Calculated properties

Formula & Space group & Case & Theory & Remark & Result \\
\hline
hexagonal Cu3Ta7O19 (copper tantalum oxide) & P63/m & hole carriers & r2SCAN + SOC & The undoped crystal's own electrons and holes change the coefficient by 10 μV/K or more up to 10¹⁸ per cm³ at 900 K, and the second set's often at heavier doping and lower temperature too. Those values hang on the gap, and on giving electrons and holes the same relaxation time. r2SCAN usually makes a gap too narrow. In the DFT code and without spin-orbit coupling, HSE06 gives these bands a gap of 2.45 eV & Seebeck coefficient at 300 K and a carrier concentration of 1e+18 cm⁻³ 681 μV K⁻¹; Seebeck coefficient at 300 K and a carrier concentration of 1e+19 cm⁻³ 483 μV K⁻¹; Seebeck coefficient at 300 K and a carrier concentration of 1e+20 cm⁻³ 291 μV K⁻¹; Seebeck coefficient at 300 K and a carrier concentration of 1e+21 cm⁻³ 131 μV K⁻¹ \\
NiVF6 & P-1 & - & r2SCAN+U & - & Ni-projected mean phonon frequency 228 cm⁻¹; V-projected mean phonon frequency 372 cm⁻¹; F-projected mean phonon frequency 312 cm⁻¹ \\
tetragonal Zr2Ni2AlSb (zirconium nickel aluminum antimonide) & I-42d & - & HSE06 + SOC & - & intrinsic Seebeck coefficient along the a axis at 600 K -294 μV K⁻¹; intrinsic Seebeck coefficient along the a axis at 900 K -246 μV K⁻¹; intrinsic Seebeck coefficient along the c axis at 600 K -618 μV K⁻¹; intrinsic Seebeck coefficient along the c axis at 900 K -435 μV K⁻¹ \\
triclinic DyMoO4Br & P-1 & - & r²SCAN & - & ε_s 10.8 \\